Calculated properties

We ran r²SCAN on Ge1 H2 Mg1 O4 (space group No. 6) and found that its energy of formation is -1.84 eV/atom.
We ran r2SCAN+rVV10 on Ba1 Mg2 N2 (space group No. 139) and found that its energy of formation is -0.82 eV/atom.
We ran r2SCAN+U on Al1 Co1 La1 O6 Y1 (space group No. 2) (nonmagnetic calculation) and found that its energy of formation is -3.12 eV/atom.
When Bi1 Pt1 Se1 (space group No. 164) is calculated with r2SCAN+rVV10, the energy of formation is -0.21 eV/atom.